DFT results

Q: What does PBEsol+D3(BJ)+SOC give for an atomically thin sheet of 4H-SnS$_{2}$ (4 layers) (remark: doubtful)?
A: The EA is 5.41 eV.
Experiment gives SnS2 (P-3m1) an electron affinity of 4.16 eV (single crystal, 300 K, slight surface contamination, possible band bending, XPS and IPES).

Task: estimate the GGA-PBE result for the (010) surface of TiO2 [Pnma] (5.7 Å film).
Answer: EA 4.36 eV
Measurements on TiO2 (rutile, P42/mnm) find an electron affinity of 4 eV (single crystal, vacuum-reduced n-type, derived using Au work function 4.9 eV, Au Schottky barrier height).

Task: estimate the HSE06@PBE result for a sheet of W4Te3Se5 (remark: doubtful).
Answer: EA 2.95 eV

Task: estimate the HSE06@PBE result for a sheet of alpha-PtO2 [P-3m1] (2 layers).
Answer: EA 5.00 eV

Q: What does GGA-PBE give for the (100) facet of NbVO$_{5}$ [Pmn2$_{1}$] (3.7 Å film)?
A: The EA is 4.60 eV.

Task: estimate the GGA-PBE result for the (111) facet of diamond cubic Si (9.5 Å film, hydrogen-capped).
Answer: EA 3.70 eV

Task: estimate the HSE03 result for the (110) facet of chalcopyrite ZnSiAs$_{2}$ (7.9 Å film).
Answer: EA 4.40 eV

Q: What does PBE0 give for the (010) facet of orthorhombic BaH$_{2}$ (6.2 Å film)?
A: The EA is 0.55 eV.

Task: estimate the HSE06@PBE result for the (11$\bar{2}$0) facet of GaAlO$_{3}$ [R$\bar{3}$] (9.9 Å film).
Answer: EA 4.53 eV

Q: What does optB88-vdW give for the (001) facet of diamond-cubic Ge (5.7 Å film, hydrogen-capped)?
A: The EA is 3.42 eV.

Q: What does WC give for the (10$\bar{1}$0) facet of TlBiTe$_{2}$ [R$\bar{3}$m] (7.9 Å film)?
A: The EA is 4.42 eV.

Q: What does GGA-PBEsol give for the (001) surface of MgO [Fm-3m] (8.3 Å film)?
A: The EA is 1.34 eV.
Experimentally, MgO (Fm-3m) has an electron affinity of 0.85 eV.

Task: estimate the HSE06@PBE result for the (11-20) surface of CuPt-ordered InAlP2 [R3m] (10.1 Å film).
Answer: EA 4.08 eV

Q: What does DFT-LDA give for the (11-20) surface of Mg2STe [P3m1] (10.7 Å film)?
A: The EA is 3.29 eV.

Task: estimate the r²SCAN result for the (001) facet of stishovite (SiO$_{2}$) [P4$_{2}$/mnm] (4.0 Å film).
Answer: EA 4.41 eV
As measured, SiO2 (phase not stated) has an electron affinity of 0.9 eV.

Task: estimate the PW91 result for the (11-20) surface of LaCuNCl [R3m] (8.0 Å film).
Answer: EA 1.54 eV

Q: What does r²SCAN give for the (100) facet of TiSnO$_{4}$ [I$\bar{4}$m2] (5.7 Å film)?
A: The EA is 4.04 eV.

Q: What does GGA-PBE give for the (001) facet of YTaO$_{4}$ [P2$_{1}$/c] (3.8 Å film)?
A: The EA is 2.17 eV.

Task: estimate the PBE+D3(BJ) result for an atomically thin sheet of HfTi$_{3}$N$_{4}$Cl$_{4}$ [Cmm2] (2 layers) (remark: doubtful).
Answer: EA 6.04 eV

Task: estimate the r2SCAN+D3(BJ) result for an atomically thin sheet of Hf$_{2}$Se$_{3}$S$_{3}$ [Pm] (3 layers) (remark: doubtful).
Answer: EA 5.90 eV

Q: What does GGA-PBE give for a sheet of Sb2Te3 (under -2% of biaxial strain in its plane)?
A: The EA is 4.01 eV.

Task: estimate the r2SCAN+D3(BJ) result for the (11$\bar{2}$0) facet of MgGeN$_{2}$ [P3m1] (8.1 Å film).
Answer: EA 3.86 eV

Task: estimate the HSE06@PBE result for the (11-20) surface of HfSiC2 [R3m] (8.3 Å film).
Answer: EA 2.74 eV

Q: What does GGA-PBE give for the (100) facet of HfZrO$_{4}$ [Cmmm] (13.7 Å film)?
A: The EA is 3.65 eV.

Task: estimate the GGA-PBEsol result for the (110) facet of vacancy-ordered double perovskite Cs$_{2}$HfCl$_{6}$ (10.9 Å film).
Answer: EA 3.09 eV

Task: estimate the GGA-PBE result for the (010) facet of alpha-SnS [Pnma] (6.0 Å film).
Answer: EA 4.28 eV
Experimentally, SnS (Pnma) has an electron affinity of 3.65 eV (single crystal, 300 K, XPS and IPES).

Q: What does GGA-PBE give for the (10$\bar{1}$0) facet of wurtzite SiC (8.0 Å film, hydrogen-capped)?
A: The EA is 2.04 eV.

Task: estimate the GGA-PBE result for the (100) surface of TlGaSe2 [I4/mcm] (7.8 Å film).
Answer: EA 4.82 eV

Task: estimate the GGA-PBEsol result for the (100) facet of t-ZrO$_{2}$ (3.6 Å film).
Answer: EA 2.64 eV
In the lab, ZrO2 (phase not stated) shows an electron affinity of 2.07 eV.

Q: What does rVV10 give for a sheet of TiPBr [P3m1] (2 layers) (remark: doubtful)?
A: The EA is 4.35 eV.

Task: estimate the rev-vdW-DF2 result for an atomically thin sheet of PbBr$_{2}$ [P$\bar{3}$m1] (3 layers).
Answer: EA 4.53 eV

Task: estimate the GGA-PBE result for the (100) surface of YInN2 [P4/nmm] (6.9 Å film).
Answer: EA 3.63 eV